CdScBi (P4/nmm) by vdW-DF2 => N(E) within ~0.2 eV of EF 0.446 states/eV per atom
1T-TiSe2, -1.5% strain applied along the [1-100] axis by vdW-DF => N(E) within ~0.2 eV of EF 0.284 states/eV per atom, ⟨vF⟩ 2.923 10⁵ m/s, strain-induced change in total energy 1.791 meV/atom, uniaxial stress (+ tensile, − compressive) -1.500 GPa
hexagonal USi2, biaxially strained by +3% in the (10-10) plane by PBEsol+SOC => N(E) within ~0.2 eV of EF 1.861 states/eV per atom, max. atomic spin moment ms 1.002 μ_B, max. abs. orbital moment on a single atom 1.459 μ_B
Pd3CuO (Pm-3m) by LDA => N(E) within ~0.2 eV of EF 0.534 states/eV per atom
MnCo4Pd4 (I4/mmm) by PBEsol => N(E) within ~0.2 eV of EF 0.981 states/eV per atom, electron spin polarization in an energy window around EF -54.38 %, G_Hill 72.56 GPa, isotropic Young's modulus in the Voigt–Reuss–Hill (VRH) scheme 193.2 GPa, elastic stiffness constant C11 316.5 GPa, elastic stiffness constant C12 94.48 GPa
PuNTe (P4/nmm) by LDA => N(E) within ~0.2 eV of EF 1.825 states/eV per atom, electron spin polarization in an energy window around EF 79.90 %, max. atomic spin moment ms 3.284 μ_B
F (I4/mmm) by HSE06 => N(E) within ~0.2 eV of EF 0.414 states/eV per atom, ⟨vF⟩ 8.987 10⁵ m/s
CrPt (Pmma), fixed VPt cell by PBEsol => N(E) within ~0.2 eV of EF 1.027 states/eV per atom, ⟨vF⟩ 2.579 10⁵ m/s, G_Hill 122.8 GPa, isotropic Young's modulus in the Voigt–Reuss–Hill (VRH) scheme 311.3 GPa, isotropic Poisson ratio (VRH) 0.267, longitudinal sound velocity vl (polycrystalline) 5.094 km s⁻¹
ZrIrSi (P-62m) by SG4 => N(E) within ~0.2 eV of EF 0.500 states/eV per atom
PdAuIn (I4mm) by r²SCAN+rVV10 => N(E) within ~0.2 eV of EF 0.338 states/eV per atom, ⟨vF⟩ 11.05 10⁵ m/s
CaScCu2Ge2 (P-3m1) by optB86b-vdW+SOC => N(E) within ~0.2 eV of EF 0.425 states/eV per atom
CrRh (Pmma), +1.8% shear strain between [010] and [001] by OFR2 => N(E) within ~0.2 eV of EF 1.023 states/eV per atom, ⟨vF⟩ 3.465 10⁵ m/s, strain-induced change in total energy 1.479 meV/atom, shear stress component 2.099 GPa